Compound & Space group & Case & Theory & Ionization energy [eV] \\
\hline
tetragonal Cd3Mg2Se2Te3 & I-4m2 & (100)-oriented surface, slab thickness = 8.9 Å & DFT-PBEsol & 5.64 \\
Bi2S2Se & R-3m & sheet, 2 layers & r2SCAN+D3(BJ) & 6.38 \\